DFT results

Ta2NbGe6(001) surface (No. 21), slab thickness = 6.7 Å by PW91 -> total DOS at the Fermi energy 1.040 states/eV per atom
TaSnSe4 (No. 10), free-standing 2D crystal, 4 monolayers by r²SCAN+rVV10 -> total DOS at the Fermi energy 0.441 states/eV per atom
delta-WN(11-20) surface, slab thickness = 10.0 Å by PBE -> total DOS at the Fermi energy 0.358 states/eV per atom
beta-tin-type InSb(100) surface, slab thickness = 9.0 Å by PBE (remark: doubtful) -> total DOS at the Fermi energy 0.432 states/eV per atom
MgPb(11-20) surface (No. 166), slab thickness = 8.9 Å by PBE -> total DOS at the Fermi energy 0.545 states/eV per atom
B20 NiSi (No. 198) by PBEsol -> total DOS at the Fermi energy 0.311 states/eV per atom
TaS2 (No. 166), free-standing 2D crystal, 2 monolayers by PBE+D3(BJ) -> total DOS at the Fermi energy 0.481 states/eV per atom
VSeTe (No. 164) by LDA -> total DOS at the Fermi energy 0.769 states/eV per atom, degree of spin polarisation around EF 3.91 %, largest local spin magnetic moment μ_spin 0.519 μ_B
Ga2Se3 (R-3c) by PBEsol -> total DOS at the Fermi energy 0.016 states/eV per atom
Ir2Al9(001) surface (No. 14), slab thickness = 8.7 Å by r2SCAN (remark: doubtful) -> total DOS at the Fermi energy 0.411 states/eV per atom
CoPdSi2 (No. 4) by PBE -> total DOS at the Fermi energy 0.442 states/eV per atom
NbSnSeS3 (No. 6), free-standing 2D crystal, thickness 1 layer by LDA -> total DOS at the Fermi energy 0.431 states/eV per atom
MoN, thin film exposing the (11-20) face, ≈7-Å-thick layer by LDA -> total DOS at the Fermi energy 0.777 states/eV per atom
TaSe2 (P63/mmc), sheet, 1 layer by WC -> total DOS at the Fermi energy 0.906 states/eV per atom
Ta5Nb(100) surface (No. 10), slab thickness = 8.5 Å by PBEsol -> total DOS at the Fermi energy 1.370 states/eV per atom
FeTi2S2Se2 (No. 12) by r2SCAN -> total DOS at the Fermi energy 0.632 states/eV per atom